Computed values

Sr4GeTeI2 (P2/m, #10)
functional: DFT (r2SCAN)
lattice constant a: 8.304 Å
lattice constant b: 4.743 Å
lattice constant c: 8.371 Å

Mg2CdHg4Te7 (Cm), As substituting for Te (site 5 of 7), 1 in 21
functional: DFT (r2SCAN)
lattice constant a: 7.984 Å
lattice constant b: 4.608 Å
lattice constant c: 26.41 Å
mean distance from the doped site to its 4 nearest neighbours: 2.580 Å
change in volume per atom: -1.234 %

CdHg6SeTe6 (Imm2), In substituting for Hg (site 1 of 3), 1 in 12
functional: DFT (r2SCAN)
lattice constant a: 4.592 Å
lattice constant b: 32.63 Å
lattice constant c: 6.525 Å
mean distance from the doped site to its 4 nearest neighbours: 2.841 Å
change in volume per atom: 1.127 %

BiKSe2 (R3m, #160)
functional: hybrid DFT (HSE06)
lattice constant a: 4.251 Å
lattice constant c: 23.59 Å
density: 5.479 g/cm³
mean distance to the nearest neighbour: 3.048 Å
shortest distance between two atoms: 2.957 Å

GaZn3Mo2Ta4 (Amm2, #38)
functional: DFT (r2SCAN)
lattice constant a: 3.454 Å
lattice constant b: 9.537 Å
lattice constant c: 9.573 Å
mean distance from Ga to its 9 nearest neighbours: 2.633 Å
mean distance from Zn to its 9 nearest neighbours: 2.624 Å

Heusler SnCo2Mn, point defect Ga_Sn, with 12.5% gallium
functional: DFT-PBEsol
lattice constant a: 5.869 Å
mean distance from the doped site to its 8 nearest neighbours: 2.474 Å
change in volume per atom: -1.582 %

Te4O9 (R-3, #148), point defect Cr_Te (6-fold site), 1 out of 8
functional: rev-vdW-DF2
lattice constant a: 9.436 Å
lattice constant c: 13.99 Å
mean distance from the doped site to its 6 nearest neighbours: 1.866 Å
change in volume per atom: -2.027 %

In3RhMg12 (P4/mmm, #123)
functional: DFT (r2SCAN)
lattice constant a: 4.419 Å
lattice constant c: 17.15 Å

Mg4RbSb3 (P4/mmm, #123)
functional: DFT (r2SCAN)
lattice constant a: 4.714 Å
lattice constant c: 11.28 Å

CdPb2SeTe2 (P3m1, #156)
functional: hybrid DFT (HSE06)
lattice constant a: 4.421 Å
lattice constant c: 10.81 Å
density: 7.815 g/cm³
mean distance to the nearest neighbour: 3.076 Å
shortest distance between two atoms: 2.956 Å

monoclinic Lu2O3 (C2/m), S substituting for O (site 2 of 5), 1 in 18
functional: hybrid DFT (HSE06)
lattice constant a: 14.02 Å
lattice constant b: 3.427 Å
lattice constant c: 8.624 Å
mean distance from the doped site to its 4 nearest neighbours: 2.538 Å
change in volume per atom: 4.169 %

YMn2B2 (I4/mmm), Al substituting for B, 1 in 10
functional: DFT (r2SCAN)
lattice constant a: 3.647 Å
lattice constant c: 10.03 Å
mean distance from the doped site to its 4 nearest neighbours: 2.386 Å
change in volume per atom: 3.855 %

lithium hexatitanate (C2/m, #12), point defect N_O (site 2 of 7), with 3.85% nitrogen
functional: DFT (r2SCAN)
lattice constant a: 15.36 Å
lattice constant b: 3.777 Å
lattice constant c: 9.184 Å
mean distance from the doped site to its 4 nearest neighbours: 2.120 Å
change in volume per atom: 0.662 %

ScSbNi2O6 (R3, #146), vanadium atom occupying a nickel lattice site (site 2 of 2), 1 out of 8
functional: DFT (r2SCAN)
lattice constant a: 5.172 Å
lattice constant c: 14.10 Å
mean distance from the doped site to its 6 nearest neighbours: 2.101 Å
change in volume per atom: 0.606 %

SnGe (C2/m, #12)
functional: DFT (r2SCAN)
lattice constant a: 6.215 Å
lattice constant b: 5.617 Å
lattice constant c: 6.142 Å
density: 6.847 g/cm³
mean distance to the nearest neighbour: 2.723 Å
β of the conventional cell: 120.0 °

ZnRuSc4 (P4/mmm, #123)
functional: DFT (r2SCAN)
lattice constant a: 3.263 Å
lattice constant c: 11.45 Å

β-plumbous oxide (Pbcm, #57), point defect Ir_Pb, 1 out of 16
functional: r2SCAN+rVV10
lattice constant a: 5.919 Å
lattice constant b: 5.606 Å
lattice constant c: 4.641 Å
mean distance from the doped site to its 4 nearest neighbours: 2.036 Å
change in volume per atom: 0.073 %

Cu3Ni3Co4 (P3m1, #156), point defect Pt_Ni (site 1 of 3), with 8.33% platinum
functional: DFT-PBEsol
lattice constant a: 2.478 Å
lattice constant c: 20.36 Å
mean distance from the doped site to its 12 nearest neighbours: 2.511 Å
change in volume per atom: 1.361 %

GaTlO2 (Ima2, #46), point defect Pb_Tl, 1 out of 8
functional: DFT (r2SCAN)
lattice constant a: 5.775 Å
lattice constant b: 8.078 Å
lattice constant c: 5.370 Å
mean distance from the doped site to its 3 nearest neighbours: 2.446 Å
change in volume per atom: -0.263 %

VHf2Se3Te3 (Cm, #8)
functional: r2SCAN+D3(BJ)
lattice constant a: 19.53 Å
lattice constant b: 3.752 Å
lattice constant c: 6.536 Å
density: 7.127 g/cm³
mean distance to the nearest neighbour: 2.671 Å
β of the conventional cell: 90.83 °

Pb3CdSeTe3 (Amm2), Al substituting for Pb (next to 2 Se and 4 Te), 1 in 12
functional: DFT (r2SCAN)
lattice constant a: 4.370 Å
lattice constant b: 8.903 Å
lattice constant c: 13.06 Å
mean distance from the doped site to its 6 nearest neighbours: 2.895 Å
change in volume per atom: -1.531 %

Hf3CSb (Cmcm, #63)
functional: DFT (r2SCAN)
lattice constant a: 3.525 Å
lattice constant b: 11.49 Å
lattice constant c: 8.881 Å

Au3MgBa2Ge4 (P-4m2, #115), point defect Bi_Ge (site 1 of 3), 1 out of 16
functional: DFT (r2SCAN)
lattice constant a: 4.596 Å
lattice constant c: 11.10 Å
mean distance from the doped site to its 4 nearest neighbours: 2.860 Å
change in volume per atom: 1.673 %

Mo3Nb2 (R-3m, #166)
functional: DFT (r2SCAN)
lattice constant a: 4.526 Å
lattice constant c: 13.95 Å

Ge3SeTe2 (P3m1, #156), point defect P_Se, 1 out of 4
functional: DFT (r2SCAN)
lattice constant a: 4.037 Å
lattice constant c: 11.03 Å
mean distance from the doped site to its 6 nearest neighbours: 2.782 Å
change in volume per atom: -2.192 %

La6PSb5 (C2/m, #12)
functional: DFT (r2SCAN)
lattice constant a: 7.944 Å
lattice constant b: 13.75 Å
lattice constant c: 7.936 Å

Ag2SiS3 (Cmc21), Ga substituting for Si, 1 in 6
functional: DFT (r2SCAN)
lattice constant a: 11.45 Å
lattice constant b: 7.060 Å
lattice constant c: 6.345 Å
mean distance from the doped site to its 4 nearest neighbours: 2.287 Å
change in volume per atom: 0.248 %

SnIn3Cu8 (P3m1, #156)
functional: DFT (r2SCAN)
lattice constant a: 5.033 Å
lattice constant c: 8.117 Å

Y2C3N6 (C2/m, #12), point defect Sn_Y, 1 out of 6
functional: DFT-PBEsol
lattice constant a: 14.16 Å
lattice constant b: 3.745 Å
lattice constant c: 5.204 Å
mean distance from the doped site to its 7 nearest neighbours: 2.416 Å
change in volume per atom: 0.081 %

Al6PAsSb4 (P1, #1)
functional: DFT (r2SCAN)
lattice constant a: 4.226 Å
lattice constant b: 8.471 Å
lattice constant c: 9.411 Å

Co3Si (P63/mmc, #194), point defect Ru_Co, 1 out of 18
functional: DFT (r2SCAN)
lattice constant a: 4.920 Å
lattice constant c: 3.932 Å
mean distance from the doped site to its 12 nearest neighbours: 2.489 Å
change in volume per atom: 1.973 %

ferrous selenate (Pmn21, #31), point defect N_O (site 1 of 3), with 6.25% nitrogen
functional: DFT (r2SCAN)
remark: not the ground state
lattice constant a: 6.004 Å
lattice constant b: 4.983 Å
lattice constant c: 4.764 Å
mean distance from the doped site to its nearest neighbour: 1.645 Å
change in volume per atom: -0.931 %